Calculated properties

Within DFT-r2SCAN, Se substituting for O (next to 2 Ge and 1 Sn) in SnGeO4 (Cmmm) (1 in 16) is found to have a cell length a of 6.457 angstrom, a b lattice parameter of 6.860 angstrom, a c lattice constant of 3.100 angstrom, an avg. dopant–NN distance (3 neighbors) of 2.366 angstrom and a relative change in volume per atom of 7.256 %. Within DFT-r2SCAN, Sr₄MnSnO₈ (P4/mmm) (remark: not the ground state) is found to have a cell length a of 3.937 angstrom and a c lattice constant of 12.54 angstrom. Within r²SCAN+D3(BJ), BaSbO₂Cl(100) surface (Cmcm) (5.8 Å slab) is found to have a calculated bandgap energy of 2.88 eV. Within DFT-HSE06, a (100) film of Au8Ag3 (about 13 Å thick ({510} on the underlying cubic axes), with Pt for the outermost Au) is found to have a calculated bandgap energy of 0.00 eV.